First-principles data

We ran DFT-r2SCAN on an extra tin atom in organosilicate glass (SiCOH) in which every Si bears one methyl group (total cell charge 0, mean over cells of the lowest-energy site) (remark: this method missed its lab check; the glass is a bond-switching model) and found that its d_NN of Sn is 1.79 Å.

We ran DFT-r2SCAN on one Sn atom inserted into a silicon-rich a-SiN:H network containing 13% hydrogen (total cell charge +1, mean over cells of the lowest-energy site) (remark: this method missed its lab check; the glass is a bond-switching model) and found that its d_NN of Sn is 2.38 Å.

We ran DFT-PBEsol on substitutional Sn (Nb site) at the 1/2⟨111⟩ dislocation of screw character in Nb [#229] (dislocation with b = 1/2⟨111⟩ lying along ⟨111⟩, defect–image distance 8.5 Å along the line) and found that its Sn nearest-neighbour distance in bulk is 2.87 Å and its net charge on the tin atom from Löwdin population analysis, in the bulk is -0.37 e.

When Sn_i in a-SiOCN:H (11% H) (total cell charge +2, mean over cells of the lowest-energy site) is calculated with DFT-r2SCAN (remark: this method missed its lab check; the glass is a bond-switching model), the d_NN of Sn is 2.32 Å.